According to GFN1-xTB (tight binding), MoWS4 in P-6m2 (-2% uniaxial strain parallel to [11-20]) (remark: doubtful: it relaxed to a cell whose proportions differ from the given one's by over 8%) has a lowest Γ-point phonon frequency excluding acoustic modes (imaginary reported as negative) of 22.11 cm^-1.